Calculated properties

- monoclinic Cu2SnS3 (dicopper tin trisulfide) (Cc, #9): DFT-HSE06 theoretical band-gap energy 0.6 eV
- NaCo4O8 (I4/m): DFT-r2SCAN theoretical band-gap energy 0.0 eV